First-principles data

Formula & Symmetry & System & Method & Result \\
\hline
Ba8Mg & I4/mmm & (101) surface, 9.0 Å film & r2SCAN & work function 2.29 eV \\
Cs$_2$NaAsBr$_6$ & Fm-3m & neutral H$_{i}$, 30-atom cell, from the pure elements & PET-OMat-S (machine-learned potential) & defect formation energy 1.21 eV \\
MgSc$_5$N$_6$ & C2/m & (0 1 0) surface plane, 4.7 Å film & r2SCAN & mean distance to the nearest neighbour 2.189 Å; distance between the film's outermost nuclei 3.121 Å; shortest distance between two atoms 2.168 Å \\
Nb$_2$MoNi & P4/mmm & - & PBEsol & density of states within about 0.2 eV of the Fermi level 0.964 states/eV per atom; mean Fermi velocity 3.198 10⁵ m/s; shear modulus (Hill average) 63.26 GPa; Young's modulus (Hill average) 172.9 GPa; elastic constant C11 343.1 GPa; elastic constant C12 175.0 GPa \\